| Compound | Symmetry | Method | Remark | E_form [eV per atom] |
|---|---|---|---|---|
| Ga2 In1 Ti1 | P4/mmm, #123 | PET-MAD-S 1.6 (machine-learned potential) | - | -0.2 |
| Ru3 V2 Zr1 | P4/mmm, #123 | PBEsol | - | -0.3 |
| Al1 Cd1 F6 | R-3, #148 | vdW-DF2 | doubtful: it includes the strain energy of another functional's geometry | -2.8 |
| Ba1 Co1 P2 Pt1 | I-4m2, #119 | PBEsol | - | -0.8 |
| Sn2InN | R3m | MACE-MPA-0 (machine-learned potential) | - | 0.3 |
| NaCoO2 (sodium cobalt oxide) | P4/nmm, #129 | PBEsol | not the ground state | -1.1 |
| Pb2Sn2S3Te | Cm | PBEsol | - | -0.4 |
| Cu1 K1 Te1 | Cmcm, #63 | HSE06 | doubtful: the cell isn't fully relaxed | -0.7 |